First-principles data

| crystal | space group | case | functional | result |
|---|---|---|---|---|
| Cr5Te4Se4 | No. 12 | - | r²SCAN | near-Fermi-level density of states (DOS, window half-width ≈ 0.4 eV) 0.320 states/eV per atom; spin polarization near the Fermi level 66.06 %; maximum local spin moment 3.190 μ_B |
| CuFeHf2 | No. 225 | (110) surface, 8.9 Å thick film | r²SCAN | γ_surf 1.97 J m⁻² |